- δ-AuSn [P63/mmc], Y substituting for Au, 1 in 16: r2SCAN+SOC density of states within about 0.4 eV of the Fermi level 0.372 states/eV per atom
- orthorhombic Hf1 S4 Sn1 [Pmc21, orthorhombic], nanosheet, thickness of 3 layers: rVV10 electron affinity 6.44 eV
- trigonal As2 Cu2 U1 (11-20) [P-3m1, trigonal], 6.0 Å thick film: rVV10 magnetic moment 0.40 μB/atom
- tetragonal O5 Ta1 V1 (100) [P4/n, tetragonal], 6.8 Å thick film: DFT-r2SCAN electron affinity 5.07 eV
- tetragonal Au2 Ca1 Mg4 (001) [P42/mnm, tetragonal], 8.9 Å thick film: vdW-DF-cx density of states within about 0.2 eV of the Fermi level 0.307 states/eV per atom
- cubic Sn1 Ti3 [Pm-3m, cubic], iron substitutional on titanium, 1 out of 24: DFT-HSE06 (remark: doubtful) substitution energy -2.20 eV
- monoclinic As1 Pb6 Se2 Sn2 Te5 [Cm, monoclinic], small pair separation: MACE-MPA-0 (machine-learned potential) (remark: doubtful: the cell, or its vacuum, may be too small for this result) interaction energy of the pair (negative for attraction) -0.079 eV
- tetragonal ordered Ti3Mo0.5W1.5Rh [I4mm, tetragonal]: SG4 volume 15.1 Å³/atom